Calculated properties

r2SCANh run on Ba2GeTe2Se2 (P21/m) finished: calculated band gap = 1.75 eV
r2SCAN+rVV10 run on monoclinic KSbP2Se6 (No. 4) finished: calculated band gap = 2.08 eV
HSE06 run on Ba3Ti3O6(BO3)2 (P-62m) finished: calculated band gap = 3.73 eV
DD-RSH-CAM with spin-orbit coupling run on orthorhombic Rb2CdO2 (No. 60) finished: calculated band gap = 4.25 eV
G0W0 with spin-orbit coupling run on orthorhombic CaInBr3 (No. 63) finished: calculated band gap = 4.90 eV
G0W0 with spin-orbit coupling run on tetragonal In2TeSe4 (No. 87) finished: calculated band gap = 2.26 eV
HSE06 run on monoclinic SbS2 (No. 12) finished: calculated band gap = 1.63 eV
an optimally tuned hybrid run on tetragonal Li7O2Cl3 (No. 139) finished: calculated band gap = 8.15 eV
HSE06+D3 run on tetragonal In2SnS (No. 122) finished: calculated band gap = 0.42 eV
r2SCAN+U run on TbCrTeO6 (P-31c) (remark: 4f levels left out) finished: calculated band gap = 3.20 eV
HSE06+D3 run on In2GeSe4 (C2/m) finished: calculated band gap = 0.52 eV
HSE06 run on rhombohedral Sc2GeTe4 (No. 166) finished: calculated band gap = 1.23 eV